Formula, Space group, Case, Theory, Mean density of states in a window of roughly ±0.4 eV centred on EF [states/eV per atom]
ordered Zr0.5Ti0.5Ge0.5Si1.5, C222_1, "neutral silicon vacancy (10-fold site), 36-site supercell", AM05, 0.442